Calculated properties

When hexagonal SrPt2Ag3 [P6/mmm, hexagonal] is calculated with DFT (PBEsol) (remark: without LO-TO splitting), the highest-frequency Γ mode without LO–TO splitting is 237 cm-1.